Compound; Space group; System; lab value; Method; Result
K; -; (111) film, about 12 Å thick; -; GGA-PBE; "lattice parameter along the a axis 7.465 Å; ⟨dNN⟩ 4.443 Å; thickness d from the bottommost to the topmost atom 10.32 Å"
SnGe4STe4; R3m; -; -; GGA-PBEsol; "lattice parameter along the a axis 4.146 Å; c-axis lattice parameter 51.92 Å; mass density 6.134 g/cm³; ⟨dNN⟩ 2.812 Å; separation of the closest pair of atoms 2.735 Å"
α-quartz silicon(IV) oxide; P3_221; -; a = 4.913 Å (low quartz (α-quartz)), density = 2.65 g/cm³ (β-quartz (low-temperature, trigonal), 298 K); GGA-PBEsol; "lattice parameter along the a axis 4.949 Å; c-axis lattice parameter 5.442 Å; mass density 2.593 g/cm³; ⟨dNN⟩ 1.621 Å; separation of the closest pair of atoms 1.621 Å"
moissanite-6H (carborundum); -; Sb dopant on a Si site (site 2 of 3), 1/24 substitution; -; GGA-PBE; "lattice parameter along the a axis 3.121 Å; c-axis lattice parameter 15.30 Å; avg. dopant–NN distance (4 neighbors) 2.067 Å; relative change in mean atomic volume 1.825 %"
InGa3Sb4; P-43m; Sn substituting for Ga, 1 in 12; -; r2SCAN meta-GGA; "lattice parameter along the a axis 6.290 Å; avg. dopant–NN distance (4 neighbors) 2.866 Å; relative change in mean atomic volume 2.366 %"
Ge2NI; Pmn2_1; -; -; rev-vdW-DF2; "lattice parameter along the a axis 3.747 Å; lattice parameter b 9.673 Å; c-axis lattice parameter 5.146 Å; mass density 5.096 g/cm³; ⟨dNN⟩ 2.196 Å; avg. interlayer spacing 9.673 Å"
Ni2GeSi; Pmm2; -; -; GGA-PBE; "lattice parameter along the a axis 3.205 Å; lattice parameter b 3.266 Å; c-axis lattice parameter 4.802 Å; mass density 7.206 g/cm³; ⟨dNN⟩ 2.368 Å; separation of the closest pair of atoms 2.337 Å"
LiNiO6I; P312; -; -; GGA-PBE; "lattice parameter along the a axis 4.969 Å; c-axis lattice parameter 4.825 Å; mass density 4.644 g/cm³; ⟨dNN⟩ 1.936 Å; separation of the closest pair of atoms 1.892 Å"
GeBiSbTe4; R3m; -; -; rev-vdW-DF2; "lattice parameter along the a axis 4.309 Å; c-axis lattice parameter 41.67 Å; mass density 6.793 g/cm³; ⟨dNN⟩ 3.003 Å; avg. interlayer spacing 13.89 Å"
chalcopyrite AISe; I-42d; Pb dopant on an Ag site, 1/8 substitution; -; r2SCAN meta-GGA; "lattice parameter along the a axis 6.229 Å; c-axis lattice parameter 11.98 Å; avg. dopant–NN distance (4 neighbors) 2.943 Å; relative change in mean atomic volume 3.457 %"
SnGe5Si2; P3m1; -; -; GGA-PBE; "lattice parameter along the a axis 4.097 Å; c-axis lattice parameter 13.45 Å"
Hf2ZrTi2N5; R-3m; C dopant on a N site (next to 6 Hf), C doping level: 20%; -; GGA-PBEsol; "lattice parameter along the a axis 3.138 Å; c-axis lattice parameter 38.07 Å; avg. dopant–NN distance (6 neighbors) 2.245 Å; relative change in mean atomic volume 1.639 %"